DFT results

formula & symmetry & method & remark & elastic Debye temperature [K] \\
\hline
PtNiGe & Pmmn & PBEsol & - & 281.2 \\
In2Ga2AlP5 & Imm2 & PET-OMat-S (machine-learned potential) & - & 366.0 \\
AlGaIn₂O₆ & R3, No. 146 & SevenNet-l3i5 (machine-learned potential) & - & 522.0 \\
Gd₈O₈SSe₃ & P3̄m1, No. 164 & SevenNet-l3i5 (machine-learned potential) & - & 323.1 \\
CdMgO₆Sn₂ & Cm, No. 8 & MACE-MPA-0 (machine-learned potential) & - & 302.6 \\
Ge₃N₈Si₂Sn & Pm, No. 6 & PET-MAD-S 1.6 (machine-learned potential) & - & 587.4 \\
GeHfO₈SiZr & Pm, No. 6 & SevenNet-l3i5+D3(BJ) (machine-learned potential) & - & 617.2 \\
K3NaTe2O6 & P-3 & MACE-MPA-0 (machine-learned potential) & - & 247.2 \\
Cd6Se5S & P31m & PET-OMAD-S (machine-learned potential) & - & 180.2 \\
In4AlAs5 & Cm & PBE & - & 253.9 \\
Ir₃O₈Ru & Cmmm, No. 65 & PBEsol & - & 476.8 \\
AlN₄ScY₂ & P2/m, No. 10 & PBE & - & 650.2 \\
ordered Cd₀.₅Hg₀.₅Te & P4̄m2, No. 115 & r2SCAN & - & 146.8 \\
ScAlO3 & R3c & PBE & - & 764.7 \\
BiFeLaO₆Sc & R3, No. 146 & CHGNet 0.3.0 (machine-learned potential) & not the ground state & 361.6 \\
FHNa₂ & P4/mmm, No. 123 & PW91 & - & 478.4 \\
Ge4Te3S & R3m & MACE-MPA-0 (machine-learned potential) & - & 187.5 \\
O₄SeTeY₄ & Cmmm, No. 65 & MACE-MPA-0 (machine-learned potential) & - & 258.3 \\
sodium antimonite & C2/c, No. 15 & MACE-MPA-0 (machine-learned potential) & - & 267.6 \\
Zn3HgTe4 & P-43m & MACE-MPA-0 (machine-learned potential) & - & 181.4 \\
As₂GaIn₂P & Cm, No. 8 & PBEsol & - & 283.2 \\
F₃HNa₄ & Pm3̄m, No. 221 & PET-MAD-S 1.6 (machine-learned potential) & - & 503.4 \\
Co₂Si₂VZr & Pmn2₁, No. 31 & MACE-MPA-0 (machine-learned potential) & - & 493.6 \\
Fe₃Ge₂Rh₃Si & P6̄, No. 174 & SevenNet-l3i5 (machine-learned potential) & - & 306.2 \\